We ran optB88-vdW//r²SCAN+rVV10 on the reaction Hf(NMe2)4 → C8H23HfN4* + H* (by C-H scission; Hf(NMe2)4 = tetrakis(dimethylamido)hafnium) at a full inhibitor layer of 1,3-diisopropylimidazol-2-ylidene (bound by IiPr → C9H15N2* + ½ H2; 1.9 per nm²) on Ru(0001) (clean surface) (surface cell area 1.57 nm²) (remark: not checked against measurements) and found that its transition-state energy (relative to the separated reactants) is 0.62 eV, its activation barrier (from the adsorbed state) is 1.57 eV and its shift of the transition-state energy by the inhibitor (inhibited less uninhibited surface, each at its best site) is 3.35 eV.

When the reaction [C6H6N]* + RuCpEt(CO)2 → Et* + [C6H6N]Ru(C5H5)(CO)2 (RuCpEt(CO)2 = dicarbonyl(cyclopentadienyl)(ethyl)ruthenium) at a full inhibitor layer of aniline (bound by aniline → C6H6N* + ½ H2; 4.5 per nm²) on clean (100) surface of TiN (surface cell area 1.78 nm²) is calculated with optB88-vdW//r²SCAN+rVV10 (remark: not checked against measurements; from a constrained structure, not a true saddle), the transition-state energy (relative to the separated reactants) is 5.68 eV and the activation barrier (from the adsorbed state) is 6.28 eV.

We ran r²SCAN+rVV10 on the reaction Mo(MeCp)(CO)2(NO) → O* + C8H7MoNO2* (Mo(MeCp)(CO)2(NO) = dicarbonyl(methylcyclopentadienyl)(nitrosyl)molybdenum) at a full inhibitor layer of butanethiol (bound by BuSH → C4H9S* + ½ H2; 6.1 per nm²), less one molecule per cell, on bare W(110) (1.48 nm² cell) (remark: not checked against measurements; from a constrained structure, not a true saddle; the inhibitors move aside, over an unknown barrier; the reference layer relaxed to a lower form; the top may be a constrained point on the way into the layer) and found that its transition-state energy (relative to the separated reactants) is 1.03 eV.

When the reaction O-H* + Hf(NMe2)4 → O-Hf(NMe2)3* + HNMe2 (Hf(NMe2)4 = tetrakis(dimethylamido)hafnium) at a full inhibitor layer of (3-aminopropyl)triethoxysilane (bound by APTES + H* → SiC7H18NO2* + C2H6O; 1.7 per nm²), less one molecule per cell, on amorphous HfO₂ with 6.7 OH/nm² (surface cell area 1.19 nm²) is calculated with r²SCAN+rVV10 (remark: not checked against measurements; one patch of a glass that a learned potential made; the reference layer relaxed to a lower form), the transition-state energy (relative to the separated reactants) is -1.10 eV, the activation barrier (from the adsorbed state) is 0.36 eV, the shift of the transition-state energy by the inhibitor (inhibited less uninhibited surface, each at its best site) is 0.96 eV, the reaction energy (from the separated reactants to the adsorbed products) is -2.02 eV and the reaction energy (from the separated reactants to the separated products) is -1.40 eV.

When the reaction [C4H9S]* + Ru(tmm)(CO)3 → [C4H9S]Ru(tmm)(CO)2* + CO (Ru(tmm)(CO)3 = tricarbonyl(trimethylenemethane)ruthenium) at a full inhibitor layer of butanethiol (bound by BuSH → C4H9S* + H*; 0.7 per nm²) on dried amorphous SiO2, with strained, exposed Si and 1.4 free OH per nm² (1.45 nm² cell) is calculated with ωB97M-V//r²SCAN+rVV10 (remark: not checked against measurements; an unconfirmed saddle; one patch of a glass that a learned potential made; the slab has a lower form), the transition-state energy (relative to the separated reactants) is 1.00 eV.

We ran optB88-vdW//r²SCAN+rVV10 on the reaction [C6H5N]H* + AlEt3 → [C6H5N]AlEt2* + C2H6 (AlEt3 = triethylaluminium) at a full inhibitor layer of aniline (bound by aniline → C6H6N* + ½ H2; 5.4 per nm²) on Cu(111) (clean surface) (surface cell area 1.48 nm²) (remark: not checked against measurements; a lower path may exist; from a constrained structure, not a true saddle) and found that its transition-state energy (relative to the separated reactants) is 5.00 eV and its activation barrier (from the adsorbed state) is 5.71 eV.